Computed values

compound & system & functional & remark & mean bond distance of the stretching bonds [angstrom] & longitudinal Cartesian force constant between the bonded atoms [eV/Å²] \\
\hline
α-cristobalite SiO2(101) with 4.9 single silanols per nm² & band of the Si-O stretch of OH bonded to Si (3 modes per cell) at the reacting site after the step O-HfCl3* + MeNH2 → O-HfCl2(NHMe)* + HCl (earlier: HfCl4 binds at O-H and loses Cl as HCl), 1.6 nm² cell & r2SCAN+rVV10 & the product may have lower forms & 1.617 & 28.1 \\